DFT results

compound  symmetry  theory  magnetic moment [μB per atom]
monoclinic wolframite-type copper(II) tungstate  -  r2SCAN  0.0
V5W3O20  P1  r²SCAN+U  0.1